First-principles data

Calculations on the band of the Ru-O stretch of O bonded to C and Ru (mixed with the skeletal bend at Ru bonded to four O; one mode per cell) at the reacting site after the step O-Ru(C5H5)* + HCOOH → O-Ru(O2CH)* + CpH (earlier: RuCp2 binds at O-H and loses Cp as CpH) on α-cristobalite SiO2(101) with 4.9 single silanols per nm² (1.6 nm² cell) with r2SCAN+rVV10 (remark: not checked against measurements; the product may have lower forms; less sure, as it couples to atoms that were held) yield an out-of-plane IR intensity per cell of 17 km/mol.